Simulation summary

Compound & Space group & Functional & Result \\
\hline
tetragonal Rh-Zn-Sn compound Rh$_{2}$ZnSn & P4/mmm, No. 123 & r2SCAN & resistivity times mean free path along worst axis 22.0 ×10⁻¹⁶ Ω m² \\
PtAg & Pmmn & r2SCAN & resistivity times mean free path along worst axis 14.0 ×10⁻¹⁶ Ω m² \\
tetragonal ScCuAs2 & P4/nmm, no. 129 & r2SCAN & resistivity times mean free path along worst axis 128 ×10⁻¹⁶ Ω m² \\
hexagonal BGe$_{3}$Hf$_{5}$ & P6$_{3}$/mcm, No. 193 & r2SCAN & resistivity times mean free path along worst axis 29.9 ×10⁻¹⁶ Ω m² \\
orthorhombic lanthanum molybdenum carbide La$_{2}$MoC$_{2}$ & Pnma, No. 62 & r2SCAN & resistivity times mean free path along worst axis 37.6 ×10⁻¹⁶ Ω m² \\
tetragonal palladium indium selenide Pd$_{8}$In$_{2}$Se & P4/mmm, No. 123 & r2SCAN & resistivity times mean free path along worst axis 39.7 ×10⁻¹⁶ Ω m² \\
orthorhombic Cs-Ag-Au compound Cs$_{4}$AgAu$_{3}$ & Pmm2, No. 25 & r2SCAN & resistivity times mean free path along worst axis 907 ×10⁻¹⁶ Ω m² \\
hexagonal lanthanum tin arsenide La$_{10}$Sn$_{3}$As$_{3}$ & P$\bar{6}$2m, No. 189 & r2SCAN & resistivity times mean free path along worst axis 50.0 ×10⁻¹⁶ Ω m²; spin polarisation of current 17 % \\
La6Te3SeS2 & C2/m & r2SCAN+rVV10 & resistivity times mean free path along worst axis 122 ×10⁻¹⁶ Ω m² \\
Rh2AgZn3 & Cmmm & r2SCAN & resistivity times mean free path along worst axis 22.8 ×10⁻¹⁶ Ω m² \\
LaSc5In4 & P4/mmm & r2SCAN & resistivity times mean free path along worst axis 59.3 ×10⁻¹⁶ Ω m²; spin polarisation of current -5 % \\
tetragonal Ba$_{2}$La$_{4}$N$_{2}$Sb$_{3}$ & I4/mmm, No. 139 & r2SCAN+rVV10 & resistivity times mean free path along worst axis 858 ×10⁻¹⁶ Ω m² \\
tetragonal titanium rhodium phosphide Ti$_{3}$RhP$_{2}$ & P$\bar{4}$m2, No. 115 & r2SCAN & resistivity times mean free path along worst axis 27.5 ×10⁻¹⁶ Ω m² \\
monoclinic barium palladium gold germanide Ba$_{2}$Pd$_{6}$AuGe & C2/m, No. 12 & r2SCAN & resistivity times mean free path along worst axis 35.9 ×10⁻¹⁶ Ω m² \\
orthorhombic lutetium chromium boride LuCrB$_{4}$ & Pbam, No. 55 & r2SCAN & resistivity times mean free path along worst axis 310 ×10⁻¹⁶ Ω m² \\
orthorhombic Zr-Zn-Al compound Zr$_{2}$Zn$_{3}$Al & Pmm2, No. 25 & r2SCAN & resistivity times mean free path along worst axis 22.3 ×10⁻¹⁶ Ω m² \\
tetragonal scandium aluminum germanide ScAl$_{2}$Ge & I4/mmm, No. 139 & r2SCAN & resistivity times mean free path along worst axis 14.4 ×10⁻¹⁶ Ω m² \\
monoclinic La$_{4}$S$_{2}$SbSe & P2/m, No. 10 & r2SCAN+rVV10 & resistivity times mean free path along worst axis 31.4 ×10⁻¹⁶ Ω m² \\
tetragonal Co-Pd-Ag compound CoPd$_{2}$Ag & P4/mmm, No. 123 & r2SCAN & resistivity times mean free path along worst axis 22.0 ×10⁻¹⁶ Ω m² \\
tetragonal Mn-Fe-Zn compound MnFeZn$_{2}$ & I4/mmm, No. 139 & r2SCAN & resistivity times mean free path along worst axis 9.82 ×10⁻¹⁶ Ω m²; spin polarisation of current 49 % \\
orthorhombic Ce-Pt-Sn compound CePtSn & Pnma, No. 62 & r2SCAN & resistivity times mean free path along worst axis 35.3 ×10⁻¹⁶ Ω m² \\
orthorhombic lanthanum germanide La$_{2}$Ge$_{5}$ & Cmmm, No. 65 & r2SCAN & resistivity times mean free path along worst axis 221 ×10⁻¹⁶ Ω m² \\
tetragonal lithium strontium palladium arsenide LiSr$_{2}$Pd$_{4}$As$_{3}$ & P$\bar{4}$m2, No. 115 & r2SCAN & resistivity times mean free path along worst axis 36.4 ×10⁻¹⁶ Ω m² \\
tetragonal iridium zinc germanide IrZnGe & P4/nmm, No. 129 & r2SCAN & resistivity times mean free path along worst axis 17.6 ×10⁻¹⁶ Ω m² \\